Calculated properties

When SrS in Pm-3m is calculated with HSE06 with spin-orbit coupling, the E$_{inv}$ (HSE06, negative for inverted bands) is 2.85 eV, the energy gap E$_g$ from HSE06 with spin-orbit interaction is 2.74 eV and the topologically nontrivial band gap calculated with HSE06 is 0.00 eV.
We ran HSE06 with spin-orbit coupling on orthorhombic Na$_2$AuAs in No. 63 and found that its E$_{inv}$ (HSE06, negative for inverted bands) is 0.74 eV, its energy gap E$_g$ from HSE06 with spin-orbit interaction is 0.70 eV and its topologically nontrivial band gap calculated with HSE06 is 0.00 eV.
We ran HSE06 with spin-orbit coupling on rhombohedral As$_2$Te$_2$S in No. 166 and found that its E$_{inv}$ (HSE06, negative for inverted bands) is 0.50 eV, its energy gap E$_g$ from HSE06 with spin-orbit interaction is 0.50 eV and its topologically nontrivial band gap calculated with HSE06 is 0.00 eV.
When trigonal ZrGa$_4$C$_4$ in No. 164 is calculated with HSE06 with spin-orbit coupling, the E$_{inv}$ (HSE06, negative for inverted bands) is 1.03 eV, the energy gap E$_g$ from HSE06 with spin-orbit interaction is 0.00 eV and the topologically nontrivial band gap calculated with HSE06 is 0.00 eV.
When rhombohedral Bi$_2$SeS$_2$ in No. 166 is calculated with HSE06 with spin-orbit coupling, the E$_{inv}$ (HSE06, negative for inverted bands) is 0.61 eV, the energy gap E$_g$ from HSE06 with spin-orbit interaction is 0.61 eV and the topologically nontrivial band gap calculated with HSE06 is 0.00 eV.
When rhombohedral GaGeSe in No. 166 is calculated with HSE06 with spin-orbit coupling, the E$_{inv}$ (HSE06, negative for inverted bands) is 0.76 eV, the energy gap E$_g$ from HSE06 with spin-orbit interaction is 0.76 eV and the topologically nontrivial band gap calculated with HSE06 is 0.00 eV.
When cubic CdO$_2$ is calculated with HSE06 with spin-orbit coupling, the E$_{inv}$ (HSE06, negative for inverted bands) is 3.23 eV, the energy gap E$_g$ from HSE06 with spin-orbit interaction is 3.16 eV and the topologically nontrivial band gap calculated with HSE06 is 0.00 eV.
When monoclinic Sn$_3$S$_2$Br$_2$ in No. 12 is calculated with HSE06 with spin-orbit coupling, the E$_{inv}$ (HSE06, negative for inverted bands) is 1.86 eV, the energy gap E$_g$ from HSE06 with spin-orbit interaction is 1.34 eV and the topologically nontrivial band gap calculated with HSE06 is 0.00 eV.